First-principles data

| formula | space group | case | experiment | theory | remark | result |
|---|---|---|---|---|---|---|
| tantalum niobium sulfide TaNbS4 | P-3m1, #164 | superlattice with 4/4 periodicity | - | rVV10 | - | calculated energy band gap 0.00 eV |
| HfZrCN | P-6m2, #187 | superlattice with 2/2 periodicity | - | PBEsol | - | V/N 12.0 A^3/atom |
| Hf2Ru2SiGe | P-6m2 | 2 + 2 superlattice | - | r2SCAN | - | calculated energy band gap 0.00 eV |
| InN | F-43m | - | InN (P63mc): Vickers hardness 11.2 GPa, Debye temperature 660 K (298 K) | SevenNet-0 (machine-learned potential) | - | hardness (Vickers, empirical estimate) 7.402 GPa; longitudinal acoustic velocity (polycrystalline average) 5.234 km s⁻¹; transverse elastic wave velocity in the polycrystal 2.723 km s⁻¹; elastic Debye temperature θD 358.7 K |
| Cu3In intermetallic | Pmmn, #59 | - | - | r2SCAN | - | V/N 13.8 A^3/atom |
| Ti2GaN MAX phase | - | - | - | PBEsol | - | enthalpy of formation -1.36 eV atom⁻¹ |
| Ir2SiGeP2 | Pm | 2 + 2 superlattice | - | PET-OMAD-S (machine-learned potential) | - | V/N 15.3 A^3/atom |
| WRh2Co | Ama2 | - | - | HISS | - | calculated energy band gap 0.00 eV |
| Cd2ScN | R-3m | - | - | AM05 | - | calculated energy band gap 0.00 eV |
| inverse Heusler Mn2CoGe | - | - | - | r2SCAN | doubtful: the run may have ended in a false, metastable or unconverged electronic or spin state | DOS near EF (about ±0.4 eV) 0.574 states/eV per atom; maximum site-projected spin moment 3.797 Bohr magnetons |
| CuCNSe | R3m, #160 | - | - | LDA | - | hole effective mass (harmonic mean over directions) 0.503 m₀ |
| NbMo2Co3 intermetallic | P-6m2, #187 | - | - | PBEsol | - | enthalpy of formation 0.19 eV atom⁻¹ |